DFT results

compound & symmetry & method & elastic constant C13 [GPa] & elastic constant C33 [GPa] & elastic constant C44 [GPa] & Poisson's ratio (Hill average) & longitudinal speed of sound in a polycrystal [km/s] & transverse speed of sound in a polycrystal [km/s] \\
\hline
Cd1 Pd1 & #187 & DFT (PBE) & 92.33 & 201.6 & 44.41 & 0.366 & 3.737 & 1.716 \\